Computed values

DD-PBE0 on HSE06 geometries run on wurtzite ZnO (space group P63mc), Al on Zn's site next to Cu on Zn's site, charge +1, spin 1/2, about Cs symmetry, nucleus: Cu with 4 O at 1.92 to 2.18 Å, part of the defect and with the most spin (remark: not checked against measurements) finished: ⁶³Cu quadrupole coupling constant CQ = 124 MHz
DD-PBE0 on HSE06 geometries run on gallium(III) phosphide, copper incorporated on the gallium sublattice, charge 0, spin 1, about C3v symmetry, nucleus: Cu with 4 P at 2.27 to 2.32 Å, part of the defect and with the most spin (remark: not checked against measurements; sensitive to the k-mesh; rough, as it's sensitive to the k-mesh) finished: ⁶³Cu quadrupole coupling constant CQ = 41.3 MHz
r2SCAN on HSE06 geometries run on m-hafnium dioxide, yttrium incorporated on the hafnium sublattice adjacent to copper in an interstitial position, charge -1, spin 1/2, about C1 symmetry, nucleus: Cu with 3 O at 1.94 to 2.19 Å and 4 Hf at 2.57 to 2.75 Å, part of the defect and with the most spin (remark: not checked against measurements; this charge is never the stable one) finished: ⁶³Cu quadrupole coupling constant CQ = -43.5 MHz
PBEsol on HSE06 geometries run on germanium, copper at a substitutional site, at the measured lattice, charge -1, spin 1, about C3v symmetry, nucleus: Cu with 4 Ge at 2.31 to 2.35 Å, part of the defect and with the most spin (remark: not checked against measurements; the ground state is unsure; probably depends on the cell's size; sensitive to the k-mesh; rough, as it's sensitive to the k-mesh) finished: ⁶³Cu quadrupole coupling constant CQ = 18.5 MHz